GGA-PBEsol gives PtNi₃Ti₄Ge₄ in P4̄3m, No. 215 a hole effective mass mh* harmonically averaged over directions of 0.780 mₑ, a shear modulus (VRH average) of 81.92 GPa, a modulus of elasticity (Hill average) of 210.2 GPa, a highest phonon frequency at q = 0 for the cell used in the calculation of 311.7 cm⁻¹, an E_mix (ref. TiPtGe and TiNiGe, both F4̄3m) of 17.80 meV atom⁻¹ and a VRH Poisson's ratio of 0.283.
r2SCAN meta-GGA gives Zn₅MgSTe₅ in Pm, No. 6 a hole effective mass mh* harmonically averaged over directions of 0.280 mₑ.